MnIrGe (manganese iridium germanide) in Pnma
functional: DFT (PBE)
largest spin moment on one atom: 3.550 μB